At the vdW-DF2 level, a neutral Pt-on-Al antisite (11-fold site) in Pt2Al3 [P-3m1] (45-atom cell) shows a N(E) within ~0.4 eV of EF of 0.249 states/eV per atom.